Calculated properties

| compound | symmetry | functional | result |
|---|---|---|---|
| mercury bismuth arsenide (HgBiAs) | Pmn2$_{1}$, No. 31 | r²SCAN+rVV10 | modulus of rigidity 19 GPa; elastic modulus 49 GPa |
| TlAgPbAs$_{2}$S$_{5}$(111) surface | P-1, No. 2 | r2SCAN | surface energy σ 0.15 J m-2 |